* (123)-oriented kesterite Cu2S4SnZn surface: r2SCAN (remark: may be polar) E_surf 0.55 J/m^2
* trigonal As36Ba3Co11Ti in P-3: r2SCAN (remark: the magnetic order is undecided) magnetic moment 0.12 μB per atom
* trigonal CaCu2Te2 in P-3m1: HSE06 calculated E_g 1.85 eV
* tetragonal HgSe2Ta4 in I4/mmm: r2SCAN+rVV10 shear modulus G 41 GPa, E 103 GPa
* (01-13)-oriented trigonal Al3Mn4Ni5 surface in P3m1: r2SCAN E_surf 1.94 J/m^2
* orthorhombic BaCu2O4 in Cmmm: r2SCAN+U shear modulus G 28 GPa, E 75 GPa
* tetragonal Ba16O48PtSr7U8 in I4/mmm: PBEsol ΔE_f -2.99 eV per atom
* SrMnSiO5 in P-1, (110) surface: r2SCAN E_surf 0.71 J/m^2
* (110)-oriented orthorhombic BiLuNiPt2Sn2Zr2 surface in C2221, no spin: r2SCAN E_surf 1.64 J/m^2
* InPS4 in I-4: the study of doping limits (r2SCAN+rVV10, against HSE06's band edges) lowest Fermi level attainable by p-type doping, referenced to the VBM 0.38 eV, E_C − E_F at the n-type doping limit 0.97 eV
* ZrIr in P21/m, (001) surface: r2SCAN E_surf 1.64 J/m^2
* rhombohedral BSe in R-3m: r2SCAN+D4 V/N 16.3 Å³ per atom
* LiAlSnTa2WO12 in P-421m: r2SCAN compression modulus 156 GPa
* monoclinic Be8BiPbSi8Zr9 in P2/m: r2SCAN crystal density 5.87 g cm⁻³, energy above the convex hull of competing phases 26 meV atom⁻¹, cohesive energy E_c 5.30 eV per atom, total density of states (TDOS) at E_F 0.21 per eV per atom
* rhombohedral Sc2Se2Te in R-3m: r2SCAN+rVV10 V/N 25.8 Å³ per atom
* (10-2)-oriented monoclinic Na2Se2Sn surface in P2/c: r2SCAN E_surf 0.18 J/m^2
* monoclinic SSe6 in C2: HSE06 V/N 34.4 Å³ per atom
* monoclinic CuLi4NaSb2 in Cc: HSE06 calculated E_g 0.52 eV
* rhombohedral Al12Ba7CaGeO24 in R3m: r2SCAN crystal density 3.34 g cm⁻³, cohesive energy E_c 6.06 eV per atom
* AgCu9Be5Si5Te20 in I-4: HSE06 calculated E_g 1.34 eV
* triclinic Cr2HfO8 in P-1: r2SCAN+rVV10 ΔE_f -2.30 eV per atom
* Sr2AlPN4 in I-4: an estimate of Ce³⁺'s light (r2SCAN+U ΔSCF and a learned potential's force constants, scaled to measurement) estimated Ce³⁺ 5d→4f emission energy 2.43 eV
* beta-Li3O4V: r2SCAN energy gain upon hole self-trapping 0.62 eV, energy of the self-trapped hole level above the valence band maximum 1.79 eV
* monoclinic FMgO4Tc in C2/c: r2SCAN+rVV10 ΔE_f -2.22 eV per atom